First-principles data

## adsorbate-free Cu(111), surface Cu atom (bonded to 9 Cu, and to N of the adsorbate; 0.2 Å above the adsorbate-free surface's top heavy atom) beside intact adsorbed Ge(NMe2)4, adsorbate coverage of 1.14 per nm²
RPBE ΔSCF on r²SCAN+rVV10 geometries results
remark: its lab check passed, but had no case like this
core-level Cu 2p3/2 binding energy (from the Fermi level, calibrated to one measured line): 932.42 eV
core-level Cu 2p3/2 binding-energy shift (relative to the substrate's own line): -0.39 eV